Compound	Space group	Functional	Remark	Result
AuGa$_{3}$Ru$_{2}$	P4/mmm, tetragonal	DFT-r2SCAN	metallic, and in good metals electrons carry most of the heat	K/μ 3.21; longitudinal wave velocity 4.66 km/s; transverse acoustic velocity 2.19 km/s; average speed of sound 2.46 km/s; Debye temperature (Θ$_{D}$) 301 K; κ$_{min}$ 0.85 W/(m·K)
La$_{2}$Rh$_{2}$Sn	Immm, orthorhombic	DFT-r2SCAN	-	unscreened Drude plasma frequency ħω_p 3.83 eV; minimum principal-axis bare plasma energy ħω_p,min 2.98 eV; first (lowest) plasmon energy 11.74 eV; solar energy absorption of an opaque layer 46 %; VLT (10 nm film) 25 %; width of the photon-energy range with hyperbolic dispersion 0.00 eV